- MgCdZn2Se4 (space group Cm), (010) surface, 10.3 Å film: DFT (LDA) (remark: doubtful: it includes the strain energy of another functional's geometry) E_surf 0.48 J/m2
- Zr6VSb2 (space group P31m), Si(Sb) center, 1 out of 6: DFT-HSE06 ΔE_sub 0.32 eV
- Sc4SiTe3 (space group I4/mmm), Sb(Si) center, 1 out of 4: BEEF-vdW electronic DOS in a window of about ±0.4 eV centered on the Fermi energy 0.534 states/eV per atom
- BaSr(001) slab (space group Fd-3m), 9.6 Å thick layer: DFT-HSE06 work function φ 2.41 eV